Within HSE06 on r2SCAN geometries, an O atom (bonded to 2 In and 1 Zn; 3.70 Å from the defect) at interstitial H (charge -1; as a hydroxyl; nearest metals Zn at 2.5 Å, In at 2.6 Å, In at 2.9 Å, In at 2.9 Å and In at 3.0 Å) in a-InZnO (In:Zn = 5:1) (remark: such values missed their lab check; a learned potential made the glass; it may ionize in a larger cell; metals trap two of the electrons, and in HSE06 such forms are almost never as stable as charge +1) is found to have a C_Q (e²qQ/h) of ¹⁷O of -4.59 MHz. Within r2SCAN meta-GGA, an O atom (bonded to 3 In and 1 Ga at 1.87 to 2.47 Å) in amorphous phase of In-Ga-Zn-O with 5:1:3 cation stoichiometry (non-defective cell, melt-quench realization 6) (remark: such values missed their lab check; a learned potential made the glass) is found to have a C_Q (e²qQ/h) of ¹⁷O of -2.65 MHz and an asymmetry parameter of the nuclear quadrupole interaction of 0.57. An O atom (of a hydroxyl; neighbours Zn at 2.03 Å (which has 4 O), Zn at 2.12 Å (5 O), In at 2.14 Å (5 O); H at 0.995 Å; 1.0 Å from the defect) at interstitial H (charge +1; as a hydroxyl; nearest metals Zn at 2.4 Å, Zn at 2.4 Å, Zn at 2.4 Å, Zn at 2.6 Å and In at 2.7 Å) in amorphous phase of In-Ga-Zn-O with 1:1:4 cation stoichiometry was studied in HSE06 on r2SCAN geometries (remark: such values missed their lab check; a learned potential made the glass; includes a lasting rearrangement of the glass), where its C_Q (e²qQ/h) of ¹⁷O equals -4.62 MHz and its asymmetry parameter of the nuclear quadrupole interaction equals 0.75. Within HSE06 on r2SCAN geometries, an O atom (bonded to 3 In; 3.76 Å from the defect) at an O vacancy holding one H (charge +1; as H on metal; the missing O was bonded to 3 In; nearest metals In at 2.0 Å, In at 2.3 Å, In at 2.4 Å, In at 3.1 Å and In at 3.2 Å) in amorphous In-Zn oxide (In:Zn = 2:1) (remark: such values missed their lab check; a learned potential made the glass; the structure isn't a minimum in HSE06) is found to have a C_Q (e²qQ/h) of ¹⁷O of 6.11 MHz. Within HSE06 on r2SCAN geometries, an O atom (bonded to 1 Ga and 3 Zn; 3.14 Å from the defect) at an O vacancy with one H 2.2 Å away (charge -1; as H on metal; the missing O was bonded to 1 Ga and 3 Zn; the metals nearest to the vacant site are Zn at 1.5 Å, Zn at 1.9 Å, Zn at 2.1 Å, Ga at 2.3 Å and Ga at 3.4 Å) in a-GaZnO (Ga:Zn = 1:1) (remark: such values missed their lab check; a learned potential made the glass; the structure isn't a minimum in HSE06; metals trap two of the electrons; the sign means little, as η is near 1) is found to have a C_Q (e²qQ/h) of ¹⁷O of -2.68 MHz. Within HSE06 on r2SCAN geometries, an O atom (bonded to 2 Ga and 1 Zn at 1.81 to 2.11 Å) in amorphous In-Ga-Zn oxide (In:Ga:Zn = 2:3:1) (defect-free, quenched sample 3) (remark: such values missed their lab check; a learned potential made the glass) is found to have a C_Q (e²qQ/h) of ¹⁷O of -4.36 MHz. An O atom (bonded to 2 Ga; to 3 Ga without the defect; 2.62 Å from the defect) at an O vacancy holding two H (charge +2; as one H on metal and a hydroxyl; the missing O was bonded to 2 Ga and 1 Zn; nearest metals Ga at 1.8 Å, Ga at 1.9 Å, Zn at 2.6 Å, Ga at 2.9 Å and Ga at 3.7 Å) in amorphous phase of In-Ga-Zn-O with 1:4:1 cation stoichiometry was studied in LAK on r2SCAN geometries (remark: such values missed their lab check; a learned potential made the glass), where its C_Q (e²qQ/h) of ¹⁷O equals 5.11 MHz. Within r2SCAN meta-GGA, an O atom (bonded to 3 In at 2.05 to 2.07 Å) in amorphous In2O3 (defect-free, quenched sample 5) (remark: such values missed their lab check; a learned potential made the glass) is found to have a C_Q (e²qQ/h) of ¹⁷O of 6.38 MHz and an asymmetry parameter of the nuclear quadrupole interaction of 0.27. An O atom (bonded to 3 Ga; 3.80 Å from the defect) at an O vacancy (charge +2; the missing O was bonded to 3 Ga; nearest metals Ga at 2.0 Å, Ga at 2.2 Å, Ga at 2.6 Å, Ga at 3.1 Å and Ga at 3.4 Å) in amorphous Ga2O3 (a-Ga2O3) was studied in LAK on r2SCAN geometries (remark: such values missed their lab check; a learned potential made the glass), where its C_Q (e²qQ/h) of ¹⁷O equals 5.36 MHz. An O atom (bonded to 1 In and 2 Ga at 1.88 to 2.15 Å) in a-InGaO (In:Ga = 1:1) (non-defective cell, melt-quench realization 6) was studied in r2SCAN meta-GGA (remark: such values missed their lab check; a learned potential made the glass), where its C_Q (e²qQ/h) of ¹⁷O equals 5.65 MHz and its asymmetry parameter of the nuclear quadrupole interaction equals 0.35. Within HSE06 on r2SCAN geometries, an O atom (bonded to 1 In and 3 Zn; 3.46 Å from the defect) at an O vacancy with one H 3.7 Å away (charge -1; as H on metal; the missing O was bonded to 2 In and 2 Zn; the metals nearest to the vacant site are Zn at 1.8 Å, In at 2.0 Å, Zn at 2.3 Å, In at 2.7 Å and In at 3.4 Å) in amorphous phase of In-Ga-Zn-O with 5:1:6 cation stoichiometry (remark: such values missed their lab check; a learned potential made the glass; it may ionize in a larger cell; metals trap two of the electrons, and in HSE06 such forms are almost never as stable as charge +1) is found to have a C_Q (e²qQ/h) of ¹⁷O of 3.21 MHz. An O atom (bonded to 4 Zn; 3.86 Å from the defect) at interstitial H (charge -1; as a hydroxyl; nearest metals Zn at 2.5 Å, Zn at 2.5 Å, Zn at 2.8 Å, Zn at 2.9 Å and Ga at 3.0 Å) in amorphous Ga-Zn oxide (Ga:Zn = 1:5) was studied in r2SCAN meta-GGA (remark: such values missed their lab check; a learned potential made the glass; metals trap two of the electrons, and in HSE06 such forms are almost never as stable as charge +1; includes a lasting rearrangement of the glass), where its C_Q (e²qQ/h) of ¹⁷O equals 3.12 MHz and its asymmetry parameter of the nuclear quadrupole interaction equals 0.23. Within LAK on r2SCAN geometries, an O atom (bonded to 3 Ga; 2.99 Å from the defect) at interstitial H (charge +1; as a hydroxyl; nearest metals Ga at 2.3 Å, Ga at 2.5 Å, In at 2.5 Å, Ga at 2.6 Å and Ga at 3.0 Å) in amorphous In-Ga oxide (In:Ga = 1:5) (remark: such values missed their lab check; a learned potential made the glass) is found to have a C_Q (e²qQ/h) of ¹⁷O of 5.15 MHz. An O atom (bonded to 1 In and 3 Ga; 3.88 Å from the defect) at interstitial H (charge -1; as H on metal; nearest metals In at 1.8 Å, Ga at 1.9 Å, Ga at 2.6 Å, In at 2.7 Å and Ga at 3.2 Å) in a-InGaO (In:Ga = 1:2) was studied in HSE06 on r2SCAN geometries (remark: such values missed their lab check; a learned potential made the glass; usually not the lowest form at this charge), where its C_Q (e²qQ/h) of ¹⁷O equals 2.35 MHz. An O atom (bonded to 1 In and 3 Zn; to 1 In and 2 Zn without the defect; 2.98 Å from the defect) at an O vacancy (charge 0; the missing O was bonded to 2 In and 2 Zn; nearest metals In at 1.7 Å, Zn at 1.9 Å, Zn at 2.1 Å, In at 2.9 Å and Zn at 3.2 Å) in a-InZnO (In:Zn = 1:5) was studied in HSE06 on r2SCAN geometries (remark: such values missed their lab check; a learned potential made the glass; it may ionize in a larger cell; the sign means little, as η is near 1), where its C_Q (e²qQ/h) of ¹⁷O equals -1.39 MHz. An O atom (bonded to 2 Ga and 1 Zn at 1.81 to 1.99 Å) in a-GaZnO (Ga:Zn = 2:1) (non-defective cell, melt-quench realization 4) was studied in HSE06 on r2SCAN geometries (remark: such values missed their lab check; a learned potential made the glass), where its C_Q (e²qQ/h) of ¹⁷O equals 5.21 MHz. An O atom (bonded to 3 In and 1 Zn at 2.04 to 2.25 Å) in a-InZnO (In:Zn = 1:3) (non-defective cell, melt-quench realization 6) was studied in HSE06 on r2SCAN geometries (remark: such values missed their lab check; a learned potential made the glass), where its C_Q (e²qQ/h) of ¹⁷O equals 2.41 MHz. An O atom (bonded to 2 In and 1 Ga; to 2 In, 1 Ga and 1 Zn without the defect; 1.72 Å from the defect) at interstitial H (charge +1; as a hydroxyl; nearest metals In at 2.6 Å, Ga at 2.6 Å, In at 2.7 Å, In at 3.1 Å and In at 3.2 Å) in amorphous phase of In-Ga-Zn-O with 2:1:3 cation stoichiometry was studied in LAK on r2SCAN geometries (remark: such values missed their lab check; a learned potential made the glass; includes a lasting rearrangement of the glass; the sign means little, as η is near 1), where its C_Q (e²qQ/h) of ¹⁷O equals -3.63 MHz. An O atom (bonded to 2 In and 1 Ga; to 3 In and 1 Ga without the defect; 3.54 Å from the defect) at an O vacancy holding two H (charge 0; as two H on metals; the missing O was bonded to 2 In and 1 Ga; nearest metals Ga at 1.9 Å, In at 2.0 Å, In at 2.1 Å, In at 3.4 Å and In at 3.8 Å) in a-InGaO (In:Ga = 2:1) was studied in r2SCAN meta-GGA (remark: such values missed their lab check; a learned potential made the glass; the structure isn't a minimum in HSE06; includes a lasting rearrangement of the glass), where its C_Q (e²qQ/h) of ¹⁷O equals 1.77 MHz and its asymmetry parameter of the nuclear quadrupole interaction equals 0.77. An O atom (bonded to 2 In, 1 Ga and 1 Zn at 1.97 to 2.18 Å) in amorphous phase of In-Ga-Zn-O with 3:2:1 cation stoichiometry (non-defective cell, melt-quench realization 5) was studied in HSE06 on r2SCAN geometries (remark: such values missed their lab check; a learned potential made the glass), where its C_Q (e²qQ/h) of ¹⁷O equals -2.24 MHz. An O atom (bonded to 1 Ga and 2 Zn; to 1 Ga and 3 Zn without the defect; 3.27 Å from the defect) at interstitial H (charge +1; as a hydroxyl; nearest metals Zn at 2.4 Å, Ga at 2.7 Å, Zn at 2.8 Å, Ga at 2.8 Å and Zn at 2.9 Å) in a-InGaZnO4 at a low density of 5.53 g/cm³ was studied in LAK on r2SCAN geometries (remark: such values missed their lab check; a learned potential made the glass), where its C_Q (e²qQ/h) of ¹⁷O equals 3.59 MHz. An O atom (bonded to 2 In and 1 Ga; 2.85 Å from the defect) at an O vacancy (charge 0; the missing O was bonded to 2 In and 1 Ga; nearest metals In at 1.9 Å, In at 2.1 Å, Ga at 2.1 Å, In at 3.4 Å and In at 3.5 Å) in amorphous In-Ga oxide (In:Ga = 3:1) was studied in r2SCAN meta-GGA (remark: such values missed their lab check; a learned potential made the glass; it may ionize in a larger cell), where its C_Q (e²qQ/h) of ¹⁷O equals 5.85 MHz and its asymmetry parameter of the nuclear quadrupole interaction equals 0.56. An O atom (bonded to 4 In; 3.79 Å from the defect) at interstitial H (charge +1; as a hydroxyl; nearest metals Zn at 2.2 Å, In at 2.5 Å, In at 2.7 Å, Zn at 2.8 Å and Zn at 2.9 Å) in a-InZnO (In:Zn = 1:2) was studied in HSE06 on r2SCAN geometries (remark: such values missed their lab check; a learned potential made the glass; the sign means little, as η is near 1), where its C_Q (e²qQ/h) of ¹⁷O equals 2.31 MHz. An O atom (bonded to 2 In and 2 Zn at 2.00 to 2.29 Å) in amorphous In-Zn oxide (In:Zn = 1:1) (defect-free, quenched sample 6) was studied in r2SCAN meta-GGA (remark: such values missed their lab check; a learned potential made the glass), where its C_Q (e²qQ/h) of ¹⁷O equals -2.88 MHz and its asymmetry parameter of the nuclear quadrupole interaction equals 0.62.